DFT results

With strained cells' stresses (r2SCAN+rVV10), we obtain for rhombohedral GeSe [R3m] (temperature: 300, bands: hse06, carriers: holes, doping: 19) a longitudinal elastic constant supplied to AMSET of 76 GPa.

With r2SCAN+rVV10, we obtain for KBa3AgHgBi2 [Pmm2] an incompressibility of 27 GPa.